Formula  Case  Theory  Remark  Result
disordered RuO2 layer on Ru(0001), with 3.8 OH per nm² (a model of ruthenium's native oxide)  reaction [C4H12NSi]* + Ru(tmm)(CO)3 → [C4H12NSi]Ru(tmm)(CO)2* + CO (Ru(tmm)(CO)3 = tricarbonyl(trimethylenemethane)ruthenium) at a full inhibitor layer of bis(dimethylamino)dimethylsilane (bound by SiMe2(NMe2)2 + H* → SiC4H12N* + C2H7N; 1.9 per nm²), 1.57 nm² cell, gas at 10 Pa  transition-state theory on rev-vdW-DF2//r2SCAN+rVV10  not checked against measurements; an unconfirmed saddle; its electronic state is in doubt; one patch of a glass that a learned potential made; with estimated vibrations  log10(r<sub>net</sub> / s⁻¹) per site at 150 °C, competing reactions neglected -20.0; log10(r<sub>net</sub> / s⁻¹) per site at 250 °C, competing reactions neglected -16.4; log10(r<sub>net</sub> / s⁻¹) per site at 350 °C, competing reactions neglected -13.9
a-SiO<sub>2</sub> with an OH site density of 4.1 sites/nm²  reaction O-[C4H12NSi]* + Hf(MeCp)2Me(OMe) → O-Hf(MeCp)2(OMe)* + [C4H12NSi]Me (Hf(MeCp)2Me(OMe) = methoxo(methyl)bis(methylcyclopentadienyl)hafnium) at a full inhibitor layer of bis(dimethylamino)dimethylsilane (bound by SiMe2(NMe2)2 + H* → SiC4H12N* + C2H7N; 2.1 per nm²), less one molecule per cell,, 1.45 nm² supercell, gas pressure 10 Pa  transition-state theory on optB88-vdW//r2SCAN+rVV10  not checked against measurements; a higher saddle may lie on the way; from a constrained structure, not a true saddle; one patch of a glass that a learned potential made; the reference layer relaxed to a lower form; the slab has a lower form; with estimated vibrations  log10(r<sub>net</sub> / s⁻¹) per site at 150 °C, competing reactions neglected -26.0; log10(r<sub>net</sub> / s⁻¹) per site at 250 °C, competing reactions neglected -21.8; log10(r<sub>net</sub> / s⁻¹) per site at 350 °C, competing reactions neglected -18.9
bare W(110) surface  reaction [C6H13S]* + Hf(NMe2)4 → NMe2* + [C6H13S]Hf(NMe2)3 (Hf(NMe2)4 = tetrakis(dimethylamido)hafnium) at a full inhibitor layer of hexanethiol (bound by HexSH → C6H13S* + ½ H2; 6.1 per nm²), less one molecule per cell,, 1.48 nm² supercell, gas pressure 10 Pa  transition-state theory on r2SCAN+rVV10  not checked against measurements; from a constrained structure, not a true saddle; the final products' energy is unknown; the reference layer relaxed to a lower form; with estimated vibrations  log10(r<sub>net</sub> / s⁻¹) per site at 150 °C, competing reactions neglected -73.2; log10(r<sub>net</sub> / s⁻¹) per site at 250 °C, competing reactions neglected -60.5; log10(r<sub>net</sub> / s⁻¹) per site at 350 °C, competing reactions neglected -51.8
amorphous Si<sub>3</sub>N<sub>4</sub> with surface densities of 4.3 NH<sub>2</sub> and 4.3 NH per nm²  reaction N-H* + Ru(tmm)(CO)3 → N-Ru(CO)3(tmm·H)* (Ru(tmm)(CO)3 = tricarbonyl(trimethylenemethane)ruthenium) at a full inhibitor layer of methanesulfonic acid (bound by MeSO3H + NH2* → CH3SO3* + NH3; 3.4 per nm²), less one molecule per cell,, 1.16 nm² supercell, gas pressure 10 Pa  transition-state theory on optB88-vdW//r2SCAN+rVV10  not checked against measurements; its edge-sharing tetrahedra may be unusually reactive; one patch of a glass that a learned potential made; the product can fall back, so it assumes a further step that takes 1 s; the slab has a lower form; with estimated vibrations  log10(r<sub>net</sub> / s⁻¹) per site at 150 °C, competing reactions neglected -20.5; log10(r<sub>net</sub> / s⁻¹) per site at 250 °C, competing reactions neglected -19.2; log10(r<sub>net</sub> / s⁻¹) per site at 350 °C, competing reactions neglected -18.2
hydrogen-passivated Si<sub>0.5</sub>Ge<sub>0.5</sub>(100)-(2×1) surface with a single H on every dimer atom  reaction SiH4 → SiH3* + H* (opening one of the surface's Si-Ge bonds), 1.22 nm² supercell, gas pressure 10 Pa  transition-state theory on ωB97M-V//r2SCAN+rVV10  r2SCAN+rVV10 missed its lab check on sticking probabilities; one random arrangement of the alloy; with estimated vibrations  log10(r<sub>net</sub> / s⁻¹) per site at 150 °C, competing reactions neglected -20.9; log10(r<sub>net</sub> / s⁻¹) per site at 250 °C, competing reactions neglected -16.4; log10(r<sub>net</sub> / s⁻¹) per site at 350 °C, competing reactions neglected -13.3; log10(r<sub>net</sub> / s⁻¹) per site at 450 °C, competing reactions neglected -11.0
a-Al<sub>2</sub>O<sub>3</sub> with an OH site density of 7.2 sites/nm²  reaction O-H* + Hf(MeCp)2Me2 → O-Hf(MeCp)Me2* + MeCpH (Hf(MeCp)2Me2 = dimethylbis(methylcyclopentadienyl)hafnium), 2.22 nm² supercell, gas pressure 10 Pa  transition-state theory on ωB97M-V//r2SCAN+rVV10  r2SCAN+rVV10 missed its lab check on sticking probabilities; includes a surface proton's move; one patch of a glass that a learned potential made; the slab has a lower form; with estimated vibrations  log10(r<sub>net</sub> / s⁻¹) per site at 150 °C, competing reactions neglected -2.0; log10(r<sub>net</sub> / s⁻¹) per site at 250 °C, competing reactions neglected -2.2; log10(r<sub>net</sub> / s⁻¹) per site at 350 °C, competing reactions neglected -2.4; log10(r<sub>net</sub> / s⁻¹) per site at 450 °C, competing reactions neglected -2.5
bare (100) face of TiN  reaction [C4H7O]* + Mo(PhEt)2 → [C4H7O]Mo(PhEt)* + PhEt (Mo(PhEt)2 = bis(ethylbenzene)molybdenum) at a full inhibitor layer of butanal (bound by butanal → C4H7O* + ½ H2; 5.6 per nm²), less one molecule per cell,, 1.78 nm² supercell, gas pressure 10 Pa  transition-state theory on r2SCAN+rVV10  not checked against measurements; from a constrained structure, not a true saddle; the true top may be higher; with estimated vibrations  log10(r<sub>net</sub> / s⁻¹) per site at 150 °C, competing reactions neglected -13.7; log10(r<sub>net</sub> / s⁻¹) per site at 250 °C, competing reactions neglected -10.8; log10(r<sub>net</sub> / s⁻¹) per site at 350 °C, competing reactions neglected -8.9
a-HfO<sub>2</sub> with an OH site density of 6.7 sites/nm²  reaction O-H* + Hf(MeCp)2Me2 → O-Hf(MeCp)2Me* + CH4 (Hf(MeCp)2Me2 = dimethylbis(methylcyclopentadienyl)hafnium) at a full inhibitor layer of aniline (bound by aniline + OH* → C6H6N* + H2O; 4.2 per nm²), less one molecule per cell,, 1.19 nm² supercell, gas pressure 10 Pa  transition-state theory on r2SCAN+rVV10  not checked against measurements; a surface atom is drawn up, over an unknown barrier; an unconfirmed saddle; one patch of a glass that a learned potential made; with estimated vibrations  log10(r<sub>net</sub> / s⁻¹) per site at 150 °C, competing reactions neglected -19.7; log10(r<sub>net</sub> / s⁻¹) per site at 250 °C, competing reactions neglected -16.5; log10(r<sub>net</sub> / s⁻¹) per site at 350 °C, competing reactions neglected -14.4
Cu2O(100) with 5.6 bridging OH per nm² (a model of copper's native oxide)  reaction O-H* + Ru(EtCp)(NC4H4) → O-Ru(EtCp)* + pyrrole (Ru(EtCp)(NC4H4) = (ethylcyclopentadienyl)(pyrrolyl)ruthenium), 1.43 nm² cell, gas at 10 Pa  transition-state theory on r2SCAN+rVV10  this method missed its lab check on sticking probabilities; a higher saddle may lie on the way  log10(r<sub>net</sub> / s⁻¹) per site at 150 °C, competing reactions neglected -2.9; log10(r<sub>net</sub> / s⁻¹) per site at 250 °C, competing reactions neglected -2.6; log10(r<sub>net</sub> / s⁻¹) per site at 350 °C, competing reactions neglected -2.4; log10(r<sub>net</sub> / s⁻¹) per site at 450 °C, competing reactions neglected -2.2
bare Ru(0001)  reaction MoO2Cl2 → MoOCl2* + O* at a full inhibitor layer of 3-hexyne (bound by hexyne → C6H9* + ½ H2; 3.2 per nm²), less one molecule per cell,, 1.57 nm² cell, gas at 10 Pa  transition-state theory on r2SCAN+rVV10  not checked against measurements; from a constrained structure, not a true saddle; the product can fall back, so it assumes a further step that takes 1 s; with estimated vibrations  log10(r<sub>net</sub> / s⁻¹) per site at 250 °C, competing reactions neglected 0.7; log10(r<sub>net</sub> / s⁻¹) per site at 400 °C, competing reactions neglected -2.5; log10(r<sub>net</sub> / s⁻¹) per site at 550 °C, competing reactions neglected -4.5
bare Cu(111) surface  reaction HfCp(NMe2)3 → Hf(C5H5)(NMe2)2* + NMe2* (HfCp(NMe2)3 = (cyclopentadienyl)tris(dimethylamido)hafnium) at a full inhibitor layer of acetic acid (bound by AcOH → C2H3O2* + ½ H2; 6.7 per nm²), less one molecule per cell,, 1.48 nm² supercell, gas pressure 10 Pa  transition-state theory on rev-vdW-DF2//r2SCAN+rVV10  not checked against measurements; a product has no bond to the surface, and might desorb; a surface atom is drawn up, over an unknown barrier; from a constrained structure, not a true saddle; the inhibitors move aside, over an unknown barrier; the product can fall back, so it assumes a further step that takes 1 s; with estimated vibrations  log10(r<sub>net</sub> / s⁻¹) per site at 150 °C, competing reactions neglected -20.8; log10(r<sub>net</sub> / s⁻¹) per site at 250 °C, competing reactions neglected -20.1; log10(r<sub>net</sub> / s⁻¹) per site at 350 °C, competing reactions neglected -19.6
amorphous TiO2 with 4.1 OH per nm²  reaction [C2H3O2]* + Hf(NMe2)4 → NMe2* + [C2H3O2]Hf(NMe2)3* (Hf(NMe2)4 = tetrakis(dimethylamido)hafnium) at a full inhibitor layer of acetic acid (bound by AcOH + OH* → C2H3O2* + H2O; 4.1 per nm²), 1.46 nm² cell, gas at 10 Pa  transition-state theory on r2SCAN+rVV10  not checked against measurements; a higher saddle may lie on the way; an unconfirmed saddle; in the adsorbed product the ligand only bridges to the surface; one patch of a glass that a learned potential made; the product can fall back, so it assumes a further step that takes 1 s; with estimated vibrations  log10(r<sub>net</sub> / s⁻¹) per site at 150 °C, competing reactions neglected -10.5; log10(r<sub>net</sub> / s⁻¹) per site at 250 °C, competing reactions neglected -12.0; log10(r<sub>net</sub> / s⁻¹) per site at 350 °C, competing reactions neglected -13.0
bare Mo(110) surface  reaction [C2H5S]* + Mo(CO)6 → [C2H5S]Mo(CO)5* + CO at a full inhibitor layer of ethanethiol (bound by EtSH → C2H5S* + ½ H2; 5.9 per nm²), 1.54 nm² supercell, gas pressure 10 Pa  transition-state theory on r2SCAN+rVV10  not checked against measurements; from a constrained structure, not a true saddle; the final products' energy is unknown; with estimated vibrations  log10(r<sub>net</sub> / s⁻¹) per site at 150 °C, competing reactions neglected -49.1; log10(r<sub>net</sub> / s⁻¹) per site at 250 °C, competing reactions neglected -40.4; log10(r<sub>net</sub> / s⁻¹) per site at 350 °C, competing reactions neglected -34.5